With HSE06, we obtain for aluminum-site zirconium in sapphire (aluminium oxide) (charge 0, spin 1/2, about C1 symmetry, nucleus: Al with 6 O at 1.84 to 2.01 Å, 3.5 Å from the atom with the most spin) (remark: the isotropic part lacks core polarization) a principal ²⁷Al hyperfine value (smallest in size) of 23.3 MHz, a principal ²⁷Al hyperfine value (middle in size) of 23.7 MHz and a principal ²⁷Al hyperfine value (largest in size) of 27.7 MHz.

With HSE06, we obtain for the vacancy-aluminum pair (V_C–Al_Si) in 4H-carborundum (P63mc) (4H polytype, charge -2, spin 1/2, on the hexagonal site of Si and the quasi-cubic site of C, about Cs symmetry, nucleus: Al with 3 C at 2.05 to 2.11 Å and 1 Si at 2.64 Å, part of the defect, 2.74 Å from the atom with the most spin) (remark: the isotropic part lacks core polarization) a principal ²⁷Al hyperfine value (smallest in size) of -11.7 MHz, a principal ²⁷Al hyperfine value (middle in size) of -22.8 MHz and a principal ²⁷Al hyperfine value (largest in size) of -27.8 MHz.

With HSE06, we obtain for the hydrogen interstitial in w-aluminium nitride (charge 0, spin 1/2, about C3v symmetry, nucleus: Al with 4 N at 1.89 Å, 3.8 Å from the atom with the most spin, mean of 3 alike) (remark: this charge is never the stable one; the isotropic part lacks core polarization) a principal ²⁷Al hyperfine value (smallest in size) of 2.28 MHz, a principal ²⁷Al hyperfine value (middle in size) of 2.56 MHz and a principal ²⁷Al hyperfine value (largest in size) of 4.18 MHz.

Calculations on the vacancy-aluminum pair (V_O–Al_Si) in quartz (silicon dioxide) (P3221) (charge 0, spin 1/2, about C1 symmetry, nucleus: Al with 3 O at 1.67 to 1.69 Å, part of the defect, 3.09 Å from the atom with the most spin) with HSE06 (remark: this charge is never the stable one; the isotropic part lacks core polarization) yield a principal ²⁷Al hyperfine value (smallest in size) of 49.2 MHz, a principal ²⁷Al hyperfine value (middle in size) of 49.4 MHz and a principal ²⁷Al hyperfine value (largest in size) of 72.2 MHz.